Calculated properties

rev-vdW-DF2 gives Hf3Fe4Al (#166) (remark: doubtful: it includes the strain energy of another functional's geometry) a heat of formation of -0.42 eV/atom.